With r2SCAN meta-GGA, we obtain for PaPtP (P-6m2, No. 187) (element: H) a calculated Eg after H filling of 0.00 eV.